Simulation summary

## BaCu2Sn2 (space group C2/m), compare: mixture
PBEsol against the same mixture results
energy in PBEsol above the mixture of its competing phases: 4 meV per atom

## BaHF (space group P4/nmm), compare: mixture
PBEsol against the same mixture results
energy in PBEsol above the mixture of its competing phases: 59 meV per atom

## Mo2BC (space group Cmcm), compare: mixture
PBEsol against the same mixture results
energy in PBEsol above the mixture of its competing phases: 52 meV per atom

## hexagonal intermetallic SrIn3 (space group P63/mmc), compare: mixture
PBEsol against the same mixture results
energy in PBEsol above the mixture of its competing phases: 14 meV per atom

## orthorhombic yttrium palladium carbide Y3PdC (space group Cmcm), compare: mixture
PBEsol against the same mixture results
energy in PBEsol above the mixture of its competing phases: 62 meV per atom

## rhombohedral intermetallic Pd2Cu2Zn3Sn (space group R-3m), compare: mixture
PBEsol against the same mixture results
energy in PBEsol above the mixture of its competing phases: 58 meV per atom

## tetragonal hafnium palladium hydride Hf2PdH2 (space group I4/mmm), compare: mixture
PBEsol against the same mixture results
energy in PBEsol above the mixture of its competing phases: 26 meV per atom

## fluorite-type PtGa2, compare: mixture
PBEsol against the same mixture results
energy in PBEsol above the mixture of its competing phases: -11 meV per atom

## orthorhombic K2Se5 (potassium pentaselenide) (space group Cmcm), compare: mixture
PBEsol against the same mixture results
energy in PBEsol above the mixture of its competing phases: -25 meV per atom

## ZrV2H3 (space group R-3m), compare: mixture
PBEsol against the same mixture results
energy in PBEsol above the mixture of its competing phases: 62 meV per atom

## orthorhombic V3CAs (space group Cmcm), compare: mixture
PBEsol against the same mixture results
energy in PBEsol above the mixture of its competing phases: -18 meV per atom